DFT results

At the RPBE on rescaled r2SCAN geometries level, brittle cleavage along a (111) sheet of Pd solutes occupying Ir lattice sites in Ir [#225] (Γ_Pd = 3.91 nm⁻² (1 per 4 primitive 2D cells), cell charge q = 0, cleaved between atomic planes spaced by 2.22 Å) (remark: the same calculation in r2SCAN missed its lab check) shows a change in relaxed cleavage energy per palladium atom (energy of segregation from the crystal to the cleaved surface, negative means embrittlement) of -0.54 eV and a relative change in relaxed work of separation with respect to the pure crystal of -8.0 %.